Computed values

Rb₂PdH₂ (I4/mmm) was studied in r2SCAN, where its electron band mass equals 0.36 m_0. Within PBEsol, Ba₃SrAsSe₂I (Pm) (remark: doubtful: the gap is so narrow that the bands may be inverted) is found to have an electron band mass of 0.32 m_0. LiYAuAl (F4̄3m) was studied in r2SCAN, where its electron band mass equals 0.51 m_0. ordered Ge₀.₂Si₀.₈C (Imm2) was studied in GFN1-xTB (tight binding), where its electron band mass equals 0.40 m_0.